Simulation summary

We ran rVV10 on Pb4H6Cl10Si4 in P-1 (-3.6% uniaxial strain along [100], other dimensions held) and found that its average electron effective mass is 0.75 m₀.
When monoclinic Bi2YS4Cl in C2/m, No. 12 (with the lattice vectors of Bi2InS4Cl) is calculated with vdW-DF3-opt1, the average electron effective mass is 0.24 m₀.